TiIrAu(1 0 0) surface (No. 12), film thickness 4.4 Å by r²SCAN+SOC -> work function φ 4.71 eV
VO (P4/nmm), (100) surface, 12.6 Å film by r²SCAN+D3(BJ) -> work function φ 3.13 eV
CaMgAuAl(0 0 1) surface (No. 12), film thickness 7.6 Å by DFT-r2SCAN -> work function φ 3.26 eV
Zr₅Ti₄Ir₄(1 1 0) surface (No. 87), film thickness 22.4 Å by DFT-r2SCAN -> work function φ 3.45 eV
W₅Mo₄(1 0 0) surface (No. 12), film thickness 18.9 Å by DFT-r2SCAN -> work function φ 4.00 eV
Mn₄AuC₂As(112̄0) surface (No. 187), film thickness 7.4 Å by r²SCAN+rVV10 -> work function φ 4.57 eV
Ag5Cu4 (P31m), (10-10) surface, 12.4 Å film by DFT-HSE06 (remark: doubtful) -> work function φ 3.95 eV
SnPtGe (F-43m), (110) surface, 8.8 Å film by DFT-PBEsol (remark: doubtful) -> work function φ 4.58 eV
La₃FeGa₃Ge₂(101̄0) surface (No. 189), film thickness 6.2 Å by DFT-r2SCAN -> work function φ 3.28 eV
Sc₂InN₃(0 1 0) surface (No. 15), film thickness 4.8 Å by r²SCAN+rVV10 -> work function φ 4.29 eV
WRh₂Cu(1 0 0) surface (No. 139), film thickness 5.8 Å by WC -> work function φ 4.77 eV
Ti6CoSe2 (P-62m), (10-10) surface, 11.9 Å film by DFT-PBEsol -> work function φ 3.74 eV
Ca₂Ni(0 0 1) surface (No. 63), film thickness 6.0 Å by DFT-PBEsol -> work function φ 2.46 eV
Au₂Sn₃(101̄0) surface (No. 167), film thickness 8.4 Å by HISS -> work function φ 4.31 eV
Sc₂Ti₂Sn₂O(1 0 0) surface (No. 139), film thickness 4.1 Å by DFT-r2SCAN -> work function φ 3.44 eV
Y2Rh2In (Immm), (010) surface, 8.7 Å film by DFT-HSE06 -> work function φ 3.59 eV